Computed values

V2Al5Fe [Cmmm]
functional: PBEsol
formation energy from the elements: -0.2 eV/atom

TiRhCoTl [I-4m2]
functional: PBEsol
calculated density: 11.52 g/cm3
average nearest-neighbor distance: 2.686 Å
cell length a: 4.390 Å
c-axis length: 6.195 Å
mean bond length between the Tl site and its 8 nearest neighbours: 2.686 Å